DFT results

Within r2SCAN, a (1 1 3) slab of Pd₅TiGe (space group P4/mmm, #123) is found to have a surface energy σ of 1.62 J m-2.
Within r2SCAN, a (1 0 0) slab of Nb₂MgO₆ (space group P4₂/mnm, #136) is found to have a surface energy σ of 1.04 J m-2.